When Pd₅Ag₂Au in Cmmm, No. 65 is calculated with r2SCAN, the density of states within about 0.4 eV of the Fermi level is 0.831 states/eV per atom, the shear modulus (Hill average) is 41.83 GPa, the Young's modulus (Hill average) is 115.3 GPa, the energy of mixing from Pd5Ag3 and Pd5Au3 in the Cmmm structure is -3.130 meV/atom, the Poisson's ratio (Hill average) is 0.378 and the longitudinal speed of sound in a polycrystal is 4.139 km/s.

When the (001) surface of V₂Al₃ in P4₁32, No. 213 (d_slab = 8.3 Å) is calculated with LDA, the density of states within about 0.2 eV of the Fermi level is 0.942 states/eV per atom.

When MgHg₂Te₃ in Cmc2₁, No. 36 is calculated with PBEsol, the lowest optical phonon at the zone centre (negative if imaginary) is 20.13 cm⁻¹.

We ran r2SCAN on Ta2W3Mo2 in C2/m and found that its density of states within about 0.4 eV of the Fermi level is 0.463 states/eV per atom.

We ran MACE-MPA-0 (machine-learned potential) on Ti₂CoIr₃ in Pmn2₁, No. 31 and found that its volume is 14 Å³ per atom.

We ran PET-MAD-S 1.6 (machine-learned potential) on v_Zr (q = 0) in Hf₃Zr₃PdSb₂ in P31m, No. 157 (27-atom supercell, elemental reference states) and found that its formation energy is 2.9 eV.

We ran SevenNet-0 (machine-learned potential) on LaY₃Hf₃ZrO₁₄ in R-3m, No. 166 and found that its elastic Debye temperature is 482.0 K.

We ran HSE06 on a film, in (010) orientation, of FePd₅ (~11 Å thick, outermost Pd replaced by Cu) and found that its density of states within about 0.2 eV of the Fermi level is 0.258 states/eV per atom, its spin polarisation near the Fermi level is -18.87 % and its largest spin moment on one atom is 3.551 μB.

When Cu_Mn in Cs₂MnCl₄ in C2/m, No. 12 (1-in-4 replacement) is calculated with optB88-vdW, the net spin moment of the cell is 4 μB and the largest spin moment on one atom is 4.458 μB.

When Se_In in wurtzite InAs (1-in-18 replacement) is calculated with r2SCAN (remark: doubtful), the substitution energy is 2.9 eV.

We ran SCAN+rVV10 on Se_P (site 2 of 2) in La₆As₂P₃S in P-1, No. 2 (1-in-9 replacement) and found that its density of states within about 0.4 eV of the Fermi level is 0.241 states/eV per atom.

We ran PBEsol on Cs substituting for K in K2LiNiF6 in Fm-3m (1 in 6) (remark: doubtful) and found that its substitution energy is 0.5 eV.

When B_Hg (q = 0) in HgB₂SnO₆ in R-3, No. 148 (supercell of 40 atoms) is calculated with r2SCAN, the mean outward shift of the defect site's first shell of neighbours is -0.268 Å and the largest shift of a host atom is 0.747 Å.

We ran RS-DDH on v_In (q = 0) (site 2 of 2) in RbScIn₂Cl₆ in R3, No. 146 (supercell of 30 atoms) (remark: doubtful) and found that its calculated widest gap near the Fermi level is 2.189 eV.

When the (10-10) surface of Hf3PtCu2Zn3 in P-62m (5.9 Å film) is calculated with r2SCAN, the surface energy is 2.3 J/m².

We ran OFR2 on As_Si (site 2 of 3) in TiNbNi₂Si₄ in P4mm, No. 99 (1-in-16 replacement) and found that its density of states within about 0.4 eV of the Fermi level is 0.581 states/eV per atom, its spin polarisation near the Fermi level is -3.75 %, its net spin moment of the cell is 3.194 μB and its largest spin moment on one atom is 0.276 μB.

We ran PBEsol on the (001) surface of Hf5TaRu6 in Immm (20.3 Å film) and found that its work function is 4.3 eV.

We ran SCAN+rVV10 on v_Ge (q = 0) in ordered Ti₅Ge₁.₅Si₁.₅ in P-62m, No. 189 (32-atom supercell, elemental reference states) (remark: doubtful: it includes the strain energy of another functional's geometry) and found that its formation energy is 4.3 eV.

We ran HSE12s on NbPdSi in Pnma, No. 62 and found that its calculated band gap is 0.0 eV.

When the (010) surface of Ti₂WCo₃Ge₃ in Amm2, No. 38 (d_slab = 20.9 Å) is calculated with PBEsol, the mean distance to the nearest neighbour is 2.412 Å, the distance between the film's outermost nuclei is 19.81 Å and the shortest distance between two atoms is 2.288 Å.

We ran r2SCAN on CoNiAgAl₃ in I4/mmm, No. 139 and found that its bulk modulus is 146 GPa.

When Ag_Pd (12-fold site) in Pd₅InGe in P4/mmm, No. 123 (1-in-20 replacement) is calculated with PBEsol, the substitution energy is 0.2 eV.

We ran BEEF-vdW on Ta substituting for V in VMoN2 in P-6m2 (1 in 9) and found that its density of states within about 0.4 eV of the Fermi level is 0.472 states/eV per atom.

We ran r2SCAN on a neutral Ni vacancy in Sr2NiGe2 in C2/m (30-atom cell, from the pure elements) and found that its formation energy is 1.0 eV.

We ran LDA (VWN) on a film, in (001) orientation, of CaPdIn₂ (~8 Å thick, outermost In replaced by Sn) and found that its density of states within about 0.2 eV of the Fermi level is 0.755 states/eV per atom.

When the (11-20) surface of CaHgO₂ in R-3m, No. 166 (d_slab = 7.1 Å) is calculated with LDA, the electron affinity is 2.5 eV.

We ran r²SCAN+rVV10 on the (110) surface of CaV₃O₈ in C2/m, No. 12 (d_slab = 9.3 Å) and found that its net magnetic moment is 0.1 μB per atom.

When the (110) surface of IrAu₈ in I4/mmm, No. 139 (d_slab = 18.2 Å) is calculated with HSE06, the density of states within about 0.2 eV of the Fermi level is 0.396 states/eV per atom.

When Sc_Zr (site 1 of 2) in ZrCuGa in P-6m2, No. 187 (1-in-12 replacement) is calculated with PBEsol, the density of states within about 0.4 eV of the Fermi level is 0.505 states/eV per atom.

We ran v2-sregTM on Hf_Al in ScAlO₃ perovskite in Pnma, No. 62 (1-in-8 replacement) and found that its net spin moment of the cell is 1.002 μB.

We ran r²SCAN+rVV10 on Cl_Br (site 1 of 2) in ordered LiBr₀.₅I₀.₅ in Cm, No. 8 (1-in-12 replacement) (remark: doubtful: it includes the strain energy of another functional's geometry) and found that its substitution energy is -0.4 eV.

We ran PBEsol on v_Sr (q = 0) in Sr₈Rh₅ in Pm-3m, No. 221 (supercell of 26 atoms) and found that its density of states within about 0.4 eV of the Fermi level is 0.608 states/eV per atom.